| Crystal | Functional | Remark | Result |
|---|---|---|---|
| cubic Cu2O(110)/orthorhombic Zn2SnO4(010) [spinel (110)] | r2SCAN+rVV10 | - | work of separation W_sep 1.50 J m-2; shortest distance across the interface 1.97 Å; dipole potential step across the interface -0.57 eV |
| orthorhombic Sr2Ta2O7(010)/orthorhombic YScO3(001) | r2SCAN+rVV10 | - | work of separation W_sep 1.33 J m-2; shortest distance across the interface 2.35 Å; dipole potential step across the interface -1.06 eV |
| tetragonal CuAl2(211)/cubic HoHg(100) | r2SCAN+rVV10 | - | work of separation W_sep 2.88 J m-2; shortest distance across the interface 2.74 Å; contact potential difference V_CPD 0.85 eV |
| Ba(110) on a ZrC(001) (rock salt structure) substrate | r2SCAN+rVV10 | - | work of separation W_sep 1.15 J m-2; work of adhesion (lesser of the work of separation and twice the metal surface energy) 0.80 J m-2; θ_c 0 deg; film–substrate separation 2.78 Å |
| Pa-3 PdAs2(100) on Fm-3m GeTe(100) | r2SCAN+rVV10 | this method failed a lab check: work of separation | work of separation W_sep 1.06 J m-2 |
| orthorhombic Sb2S3(100)/rhombohedral NaYS2(10-14) | r2SCAN+rVV10 | - | work of separation W_sep 0.29 J m-2; shortest distance across the interface 2.91 Å; dipole potential step across the interface -0.06 eV |
| cubic LiI(110)/tetragonal AgGaSe2(101) | r2SCAN+rVV10 | - | work of separation W_sep 0.30 J m-2; shortest distance across the interface 2.54 Å; dipole potential step across the interface -0.61 eV |
| Ag(111) on a Ta-terminated TaN(0001) (tungsten carbide structure) substrate | r2SCAN+rVV10 | - | work of separation W_sep 3.69 J m-2; work of adhesion (lesser of the work of separation and twice the metal surface energy) 2.48 J m-2; θ_c 0 deg; film–substrate separation 2.35 Å |
| monoclinic Nb2O5(001)/rhombohedral MgCN2(01-12) | r2SCAN+rVV10 | - | work of separation W_sep 0.56 J m-2; shortest distance across the interface 2.00 Å; dipole potential step across the interface 1.17 eV |
| cubic BeSe(110)/tetragonal CuGaS2(110) | r2SCAN+rVV10 | - | ideal work of separation 1.39 J m-2; minimum film–substrate interatomic distance 2.07 Å; potential energy step across the interfacial dipole layer -0.03 eV |
| tetragonal BaS3(100)/tetragonal Cu2S(102) | r2SCAN+rVV10 | - | work of separation W_sep 0.68 J m-2; shortest distance across the interface 2.27 Å; dipole potential step across the interface -0.50 eV |
| hexagonal C(0001)/cubic CoSi(110) | r2SCAN+rVV10 | - | work of separation W_sep 0.35 J m-2; shortest distance across the interface 3.21 Å; contact potential difference V_CPD -0.64 eV |
| tetragonal CuInTe2(110)/tetragonal AgAlTe2(110), coincidence cell 3 | r2SCAN+rVV10 | - | ideal work of separation 0.32 J m-2; minimum film–substrate interatomic distance 2.33 Å; potential energy step across the interfacial dipole layer -0.08 eV |
| Pnma Ni2Si(101) on P63/mmc BN(0001) | r2SCAN+rVV10 | this method failed a lab check: work of separation | work of separation W_sep 0.51 J m-2 |
| cubic CuI(110)/tetragonal InGaAs2(100) [zincblende (110)], coincidence cell 3 | r2SCAN+rVV10 | - | ideal work of separation 0.41 J m-2; minimum film–substrate interatomic distance 2.28 Å; potential energy step across the interfacial dipole layer 0.50 eV |
| cubic YPt2(111)/tetragonal FeSn2(110) | r2SCAN+rVV10 | - | work of separation W_sep 2.92 J m-2; shortest distance across the interface 2.64 Å; contact potential difference V_CPD -0.68 eV |